r²SCAN gives TaPd9Ga2 (I4/mmm, tetragonal) a density of states within about 0.4 eV of the Fermi energy of 0.426 states/eV per atom.
r²SCAN gives an arsenic-on-silicon substitution (4-fold site) in CaNiSi2 (C2/c, monoclinic) (1/16 substitution) a density of states within about 0.4 eV of the Fermi energy of 0.378 states/eV per atom.
r2SCAN+D3(BJ) predicts that YB2C (Pbam, orthorhombic) has a density of states within about 0.4 eV of the Fermi energy of 0.188 states/eV per atom.
HSE06 predicts that neutral antisite vanadium on the hafnium sublattice in HfV3Ga2N2 (P3m1, trigonal) (32-site supercell) has a density of states within about 0.4 eV of the Fermi energy of 0.472 states/eV per atom.